Calculated properties

GLLB-SC predicts that Ga3P2N [Cc] (+3% uniaxial strain along [100]) has a calculated energy band gap of 1.69 eV.

vdW-DF gives cubic calcium titanium trioxide a calculated energy band gap of 1.85 eV. When CaTiO3 (Pnma) is measured, the band gap is 3.4 eV (n-type).